Within r2SCAN meta-GGA, tetragonal Ge1 Mn6 Si1 [P4/mmm] is found to have a saturation magnetization of 0.26 T and a DOS spin polarization at EF of -70 %. K3YPu2O9 [P-3m1] was studied in r2SCAN meta-GGA, where its saturation magnetization equals 0.10 T.